Calculated properties

According to DFT (r2SCAN), a neutral Pt vacancy (site 1 of 3) in Ca2Pt4AuSn3 (space group P-4m2) (30-atom cell, from the pure elements) has an E_form of 1.37 eV.